According to rev-vdW-DF2//r²SCAN+rVV10, the etch step *IrCl2 + *Cl → IrCl3(g) (the Ir is an adatom, and takes Cl from the terrace) on Ir(111) + 3.9 Cl nm⁻² (terrace) (lateral cell area of 1.02 nm²) (remark: not checked against measurements) has a barrier height of 0.55 eV and an activation energy of the reverse reaction, measured from the adsorbed products of 0.64 eV.